Computed values

Calculations on Sr2PdGe2 (strontium palladium germanide) in C2/m with DFT-HSE06 (remark: doubtful: it includes the strain energy of another functional's geometry) yield a ΔH_f of -0.71 eV per atom.
Calculations on MgZn2V2O8 (magnesium zinc vanadium oxide) in C2/m with DFT-r2SCAN yield a ΔH_f of -2.36 eV per atom.
Calculations on Cd replacing Al in MoSi2-type AlAu2 (1/16 substitution) with AM05 yield an electronic density of states near the Fermi level (within about 0.4 eV) of 0.255 states/eV per atom.
Calculations on Ga replacing Co (next to 4 Al and 4 Hf) in intermetallic HfCo3Al2 in P-3m1 (1/18 substitution) with DFT-HSE06 yield an electronic density of states near the Fermi level (within about 0.4 eV) of 0.268 states/eV per atom, a spin polarisation in the vicinity of the Fermi level of 4.24 %, a net magnetic moment of the simulation cell (spin only) of 12.33 μ_B and a maximum atom-resolved spin moment of 1.325 μ_B.
Calculations on a neutral W vacancy defect (site 4 of 4) in W4VCN4 in P3m1 (40 atoms/cell) with rev-vdW-DF2 yield an electronic density of states near the Fermi level (within about 0.4 eV) of 0.347 states/eV per atom.
Calculations on MgCu2SiS2Se2 in Fmm2 with DFT-r2SCAN yield a Debye temperature from elastic constants of 325.8 K.
Calculations on neutral antisite Pd on the Ca sublattice in Ca2Pd4InSb3 (calcium palladium indium antimonide) in P-4m2 (30 atoms/cell) with DFT-r2SCAN yield an electronic density of states near the Fermi level (within about 0.4 eV) of 0.466 states/eV per atom.
As measured, CoFe (phase not stated) has a saturation moment per atom of 2.4 μB (293 K). Calculations on CoFe in R-3m with rSCAN yield a magnetization M of 2.42 μ_B/atom.
Calculations on ordered Ba0.25Sr0.75TaIr in I4mm with r2SCAN-L yield an electronic density of states near the Fermi level (within about 0.4 eV) of 0.778 states/eV per atom.
Calculations on the (10-11) face of intermetallic Pt3Al2 in P63/mmc (8.8 Å thin film) with DFT-HSE06 (remark: doubtful: it includes the strain energy of another functional's geometry) yield a surface energy γ of 1.70 J/m2.
With HSE03, we obtain for the (10-10) face of ordered Ta1.5Nb1.5Pt in R32 (8.4 Å thin film) (remark: doubtful: it includes the strain energy of another functional's geometry) a surface energy γ of 2.74 J/m2.
With DFT-PBEsol, we obtain for HfNbTi2C4 (hafnium niobium titanium carbide) in P-1 an electronic density of states near the Fermi level (within about 0.4 eV) of 0.241 states/eV per atom.
With r2SCAN-L, we obtain for PbBrI in P-62m a hole effective mass (harmonic mean over directions) of 0.816 m_0.
Calculations on Al replacing Be in NaBeP (sodium beryllium phosphide) in P-6m2 (Al doping level: 12.5%) with DFT-r2SCAN (remark: doubtful) yield a net magnetic moment of the simulation cell (spin only) of 0.334 μ_B and a maximum atom-resolved spin moment of 0.030 μ_B.
With MGGAC, we obtain for RuSbP in Pmn21 an effective mass of electrons of 0.69 m_0.
With MACE-MPA-0+D3(BJ) (machine-learned potential), we obtain for AlInGa3P5 in Cm an atomic volume of 21.3 Å^3/atom.
With N12, we obtain for the (100) face of AgRaPoF in P4/nmm (7.0 Å thin film) a surface energy γ of 0.30 J/m2.
With vdW-DF3-opt1, we obtain for the (101) face of BaLa2O2 (barium lanthanum oxide) in I4/mmm (4.1 Å thin film) an electronic density of states near the Fermi level (within about 0.2 eV) of 0.816 states/eV per atom.
With DFT-r2SCAN, we obtain for the (100) surface of Zr6MoAg in C2/m (4.7 Å film) an electronic density of states near the Fermi level (within about 0.2 eV) of 1.098 states/eV per atom.
With PET-OMAD-S (machine-learned potential), we obtain for ordered NbW0.5Mo1.5 in Cmmm an atomic volume of 16.0 Å^3/atom.
Calculations on the (001) face of intermetallic Ti3Rh in Cmcm (17.5 Å thin film) with rVV10 (remark: doubtful: it includes the strain energy of another functional's geometry) yield a surface energy γ of 2.21 J/m2.
Calculations on a neutral Zr vacancy defect in ZrTi4N2 (zirconium titanium nitride) in R-3m (28 atoms/cell) with BLYP yield an electronic density of states near the Fermi level (within about 0.4 eV) of 0.863 states/eV per atom.
Calculations on N substituting for Se in PbSe2 in I4/mcm (1 in 16) with SevenNet-0 (machine-learned potential) yield a ΔE_sub of 2.09 eV.
With DFT-r2SCAN, we obtain for Ru replacing Pd (site 2 of 2) in alpha-Pd3Nb (1/27 substitution) an electronic density of states near the Fermi level (within about 0.4 eV) of 0.496 states/eV per atom.